Computed values

## lead sulfide (PbS), 2D sheet, on the lattice of SnS
DFT (PBEsol) results
remark: doubtful
electron affinity: 2.60 eV

## BiSbS₃, 2D sheet
DFT (PBEsol) results
remark: doubtful
electron affinity: 5.26 eV

## germanium monosulfide (GeS), 2D sheet, +2.4% uniaxial strain in its plane, at right angles to a shortest lattice vector, other dimensions held
DFT (PBEsol) results
electron affinity: 3.40 eV

## GeBiSbTe₄, 2D sheet
DFT (PBE) results
remark: doubtful
electron affinity: 4.27 eV

## gold(I) chloride (AuCl), 2D sheet
RPBE results
electron affinity: 3.19 eV

## PtSe2, sheet, on the lattice of HfSe2
DFT (PBE) results
electron affinity: 4.40 eV

## ordered W₀.₇₅Mo₀.₂₅S₂, 2D sheet
HSE06@PBE results
electron affinity: 3.54 eV

## In3GaS4, sheet
DFT-LDA results
remark: doubtful
electron affinity: 4.70 eV

## SnZnBr₆, 2D sheet, +4% biaxial strain in its plane
RPBE+D3 results
electron affinity: 5.25 eV

## WAsBr, 2D sheet, +2% biaxial strain in its plane
BLYP results
remark: doubtful
electron affinity: 4.76 eV

## MgO, sheet
PBE+SOC results
electron affinity: 1.95 eV

## germanium selenide (GeSe), 2D sheet, -3% biaxial strain in its plane
RPBE results
remark: doubtful: it relaxed to a cell whose proportions differ from the given one's by over 8%
electron affinity: 3.31 eV